formula; symmetry; theory; remark; E_form [eV per atom]
PdAu5; Cmmm; DFT-LDA; doubtful: it includes the strain energy of another functional's geometry; -0.03
Hg5SSe4; I4/mmm; HSE; -; -0.08
ZrTiSi2; Amm2; r²SCAN; -; -0.85
B3Al2As4Sb; R3m; PET-OMat-S (machine-learned potential); -; 0.06